First-principles data

rev-vdW-DF2 run on Rh(211) with adsorbed cyclo-CCH(O)CHCHCHCH2 finished: minimum bond length from adsorbed-species oxygen to surface rhodium = 2.06 Å, minimum bond length from adsorbed-species carbon to surface rhodium = 2.02 Å, adsorbate O–C bond length = 1.43 Å, longest intra-adsorbate C-C bond length = 1.53 Å